Calculated properties

1. clean NiSi(010) (Pnma setting, b the shortest axis), surface Si atom (bonded to 4 Ni and Si, and to C of the adsorbate; 0.2 Å above the adsorbate-free surface's top heavy atom) beside reacted ZnEt2 (split into C2H5Zn (on Ni and Si) and C2H5 (on Si)), coverage 0.44 per nm²: PBEsol ΔSCF on r2SCAN+rVV10 geometries (remark: its lab check passed, but had no case like this; the thin slab distorts; the surface is metastable, as it has a lower form; other products may be lower) Si 2p3/2 binding energy (referenced to the Fermi level, calibrated to one measured line) 99.38 eV, binding energy offset of the silicon 2p3/2 photoemission peak from the substrate's own peak -0.39 eV
2. Si(100)-(2×1), with one Cl on each dimer atom, surface Si atom (bonded to Cl and 2 Si, and to S of the adsorbate; 1.9 Å below the adsorbate-free surface's top heavy atom) beside reacted SO2 (inserted into a surface Si-Si bond), coverage 0.85 per nm²: HSE06 ΔSCF on r2SCAN+rVV10 geometries (remark: its lab check passed, but had no case like this; other products may be lower) binding energy E_b of the silicon 2p3/2 level with respect to the vacuum level of the surface without adsorbates (calibrated to one measured line) 106.12 eV, binding energy offset of the silicon 2p3/2 photoemission peak from the substrate's own peak 1.05 eV